TaRu3 in P63/mmc, (0001) surface, 4.3 Å film by HSE06 -> density of states within about 0.2 eV of the Fermi level 0.782 states/eV per atom
TiNbNi in Ima2 by PBEsol -> density of states within about 0.2 eV of the Fermi level 1.060 states/eV per atom, shear modulus (Hill average) 48.13 GPa, Young's modulus (Hill average) 132.7 GPa, Poisson's ratio (Hill average) 0.378, longitudinal speed of sound in a polycrystal 5.721 km/s, transverse speed of sound in a polycrystal 2.534 km/s
Ni1 P1 Y2 in Amm2 by MGGAC -> density of states within about 0.2 eV of the Fermi level 0.648 states/eV per atom, mean Fermi velocity 2.721 10⁵ m/s
HfTiMoNi in P4mm, (110) surface, 4.5 Å film by vdW-DF-C09 (remark: doubtful) -> density of states within about 0.2 eV of the Fermi level 1.176 states/eV per atom
Mn1 S2 in R$\bar{3}$m by vdW-DF2 -> density of states within about 0.2 eV of the Fermi level 0.327 states/eV per atom, mean Fermi velocity 1.952 10⁵ m/s, spin polarisation near the Fermi level -21.64 %, largest spin moment on one atom 2.810 μB [expt.: Mn1 S2 (Pa-3): ordered moment 5 μB (for Mn, 4.2 K)]
(0 0 1)-oriented Co4 Cu1 Se8 surface in F$\bar{4}$3m, 9.8 Å thick by r2SCAN -> density of states within about 0.2 eV of the Fermi level 0.599 states/eV per atom
Ti4TaAl5 in P2/m, (110) surface, 10.3 Å film by r2SCAN+SOC -> density of states within about 0.2 eV of the Fermi level 0.842 states/eV per atom
(11$\bar{2}$0)-oriented Po1 Sc1 surface in P6$_{3}$/mmc, 6.0 Å thick by PBEsol -> density of states within about 0.2 eV of the Fermi level 0.831 states/eV per atom
(10$\bar{1}$0)-oriented Al3 In2 Pd1 Y3 surface in P$\bar{6}$2m, 6.2 Å thick by HISS -> density of states within about 0.2 eV of the Fermi level 0.683 states/eV per atom
L21 Ni$_{2}$CuSb by MS-B86bl -> density of states within about 0.2 eV of the Fermi level 0.484 states/eV per atom, mean Fermi velocity 6.563 10⁵ m/s
TiNb2Mo3 in P4/mmm, (110) surface, 6.7 Å film by r2SCAN (remark: doubtful) -> density of states within about 0.2 eV of the Fermi level 1.013 states/eV per atom
(1 1 0)-oriented Al1 Pd5 Zn4 surface in P4/mmm, 6.6 Å thick by HSE12s -> density of states within about 0.2 eV of the Fermi level 0.317 states/eV per atom
Co4 Ti3 V1 in P4/mmm by PBEsol -> density of states within about 0.2 eV of the Fermi level 1.052 states/eV per atom, spin polarisation near the Fermi level 36.99 %, shear modulus (Hill average) 62.72 GPa, Young's modulus (Hill average) 169.5 GPa, elastic constant C11 258.9 GPa, elastic constant C12 157.9 GPa
rock-salt ScSe in Fm-3m by PBEsol -> density of states within about 0.2 eV of the Fermi level 0.594 states/eV per atom, mean Fermi velocity 6.679 10⁵ m/s
Ag4Cu in I4/m, (101) surface, 10.0 Å film by vdW-DF-C09 (remark: doubtful) -> density of states within about 0.2 eV of the Fermi level 0.319 states/eV per atom
Au1 In1 Zr1 in P6$_{3}$mc by LDA -> density of states within about 0.2 eV of the Fermi level 0.304 states/eV per atom
(1 0 0)-oriented Ga1 Rh2 Si1 Y1 surface in P4/nmm, 4.1 Å thick by BEEF-vdW -> density of states within about 0.2 eV of the Fermi level 0.476 states/eV per atom
(0 0 1)-oriented Al surface, 8.0 Å thick by r2SCAN (remark: doubtful: the k-mesh, or the interpolation on it, may be too coarse) -> density of states within about 0.2 eV of the Fermi level 0.371 states/eV per atom
(0 0 1)-oriented Al1 W1 surface in P4/nmm, 11.6 Å thick by rev-vdW-DF2 -> density of states within about 0.2 eV of the Fermi level 0.203 states/eV per atom
HfPd2Cu in I4/mmm, (100) surface, 3.9 Å film by PBEsol (remark: doubtful) -> density of states within about 0.2 eV of the Fermi level 0.995 states/eV per atom
Ba1 Si1 Zn1 in P6$_{3}$/mmc by PBEsol -> density of states within about 0.2 eV of the Fermi level 0.349 states/eV per atom
Al2 Nb1 Rh1, slab cut parallel to the (110) plane, thickness ≈ 8 Å, indices referred to the ordered cell by PBEsol -> density of states within about 0.2 eV of the Fermi level 0.636 states/eV per atom
Ir5ZnAl4 in P4/mmm, (110) surface, 8.4 Å film by rev-vdW-DF2 -> density of states within about 0.2 eV of the Fermi level 0.516 states/eV per atom
CaNi2In2 in I4/mmm by v2-sregTM -> density of states within about 0.2 eV of the Fermi level 0.638 states/eV per atom